Formula; System; Method; Remark; Vertical transition level relative to the a-La₂O₃ valence band maximum, q = 0 → -1 [eV]; Relaxation energy after the vertical transition from charge 0 to -1 [eV]; Vertical transition level relative to the a-La₂O₃ valence band maximum, q = -1 → 0 [eV]; Relaxation energy after the vertical transition from charge -1 to 0 [eV]; ΔQ = (Σ m_i ΔR_i²)^½ between charge states 0 and -1 [amu^½ Å]
missing O atom near the interface of amorphous La₂O₃ with amorphous HfO₂; 2.2 Å into the amorphous HfO2 from interface 2, at a site bonded to 4 Hf; hybrid DFT (HSE06); "one site in one model; a metastable level; the glass itself may hold the carrier; this method missed its lab check; includes rebonding"; 4.93; 0.85; 2.94; 1.14; 5.5